Calculated properties

compound, symmetry, system, functional, remark, ionisation energy [eV]
GeSnO4, Cmmm, "(010) surface, 10.0 Å film", TPSS, -, 7.2
HfZrSeS2O3, -, sheet, SCAN, doubtful, 5.6